{"formula": "BSe", "sg": "P6_3/mmc", "xc": "LDA", "bulk modulus B_0 [GPa]": 109}